Calculated properties

compound & symmetry & theory & remark & highest Γ-point phonon frequency [cm⁻¹] \\
\hline
CaIrGa4 & Pmma & PET-MAD-S 1.6 (machine-learned potential) & without LO-TO splitting & 324 \\
Co3Ga2Al2 & No. 166 & r2SCAN & without LO-TO splitting & 370 \\
SrIrIn2Ga2 & Pmma & PET-OMat-S (machine-learned potential) & without LO-TO splitting & 300 \\
TiWNi2Si2 & No. 11 & SevenNet-0 (machine-learned potential) & without LO-TO splitting & 374 \\